First-principles data

Q: What does HSE06@PBE give for rock salt BaSe (at 1 GPa)?
A: The theoretical minimum direct band gap is 2.881 eV.
As measured, BaSe (NaCl structure, Fm-3m) at ambient pressure has a smallest direct gap of 3.66 eV (2 K, at X).